Computed values

r2SCAN+rVV10 run on cubic Nb3Ge (110) deposited on cubic Gd2O3 (110) (remark: this method failed a lab check: work of separation) finished: work of separation = 2.24 J/m²
DFT-r2SCAN run on Ge (111) contacted by Ir finished: interface energy = 0.65 J/m²
r2SCAN+rVV10 run on cubic ScSb (100) deposited on MoSi2-type TaNi2 (001) finished: work of separation = 2.59 J/m², shortest distance across = 2.46 Å, contact potential = -0.92 eV
r2SCAN+rVV10 run on film of Rh (001) on wurtzite-type AlN (11−20) finished: spacing = 2.02 Å